compound, case, functional, remark, TS B···H distance (bond cleavage) [Å], modulus of the imaginary harmonic frequency of the transition structure on a rigid slab [1/cm], net atomic Bader charges summed over the adsorbate in the transition state [e], ZPE correction to the forward barrier [eV]
the reaction BH* → B* + H* on Mo(110) precovered with 8.0 O per nm², 1.12 nm² cell, rev-vdW-DF2, "the barrier may be too high, as the path starts above the reactants' lowest state", 1.73, 660, -1.00, -0.05